First-principles data

LiI (10-10) surface [#186], 7.9 Å film / TPSS / ionization energy 6.68 eV; vs experiment: LiI (Fm-3m): ionisation energy 7.3 eV (photoemission threshold)
CuPt-ordered InGaP2 (11-20) surface [#160], 4.0 Å film / DFT (PBEsol) / mean distance to the nearest neighbour 2.343 Å / distance between the film's outermost nuclei 2.654 Å / shortest distance between two atoms 2.285 Å
ε-InSe, Hg at the In position (site 2 of 2), 1 in 16 / PBE+D3(BJ) (remark: doubtful: the moment doesn't fit the electron count, so bands are partly filled on this k-mesh) / net spin moment of the cell 0.548 μB / largest spin moment on one atom 0.029 μB
YPt2Si2 [P4/nmm], neutral Pt vacancy (5-fold site), 30-atom cell, from the pure elements / PET-OMat-S (machine-learned potential) / formation energy 3.06 eV
Mg3Au (0001) surface [#194], 17.0 Å film / revPBE+D3(BJ) / density of states within about 0.2 eV of the Fermi level 0.332 states/eV per atom
W2Mo2Te5SSe2 [#8], P at the Te position (site 4 of 5), 1 in 10 / r2SCAN meta-GGA (remark: doubtful: it includes the strain energy of another functional's geometry) / substitution energy 0.25 eV
K2TaSbO6 [#123], N at the O position (next to 2 Ta), 8.33% N / optB88-vdW / net spin moment of the cell 1.031 μB / largest spin moment on one atom 0.757 μB
TaMoC2 [#44], W at the Ta position, 25% W / MS2 / density of states within about 0.4 eV of the Fermi level 0.449 states/eV per atom